Computed values

crystal & theory & distance to the nearest Mo atom (at the easiest hop's saddle) [Å] & height above the clean surface's outermost atom (at the easiest hop's saddle) [Å] & Bader charge (at the easiest hop's saddle) [e] & magnitude of its Hirshfeld spin moment (at the easiest hop's saddle) [μB] \\
\hline
a single Re adatom on Mo(110) & r²SCAN+rVV10 & 2.32 & 1.79 & -0.53 & 0.00 \\